Computed values

Q: What does PET-OMat-S (machine-learned potential) give for the calcium titanium oxide Ca6TiO8 (Fm-3m)?
A: The polycrystalline shear modulus in the Voigt-Reuss-Hill approximation is 66.42 GPa, the modulus of elasticity (Hill average) is 164.3 GPa, the elastic stiffness coefficient c11 is 193.3 GPa, the elastic stiffness coefficient c12 is 59.47 GPa, the elastic stiffness coefficient c44 is 66.10 GPa and the Poisson's ratio from the Hill-averaged bulk and shear moduli is 0.237.

Q: What does DFT-PBEsol give for the lithium magnesium hydride Li2MgH4 (I4/mmm)?
A: The atomic volume is 10.2 Å3/atom.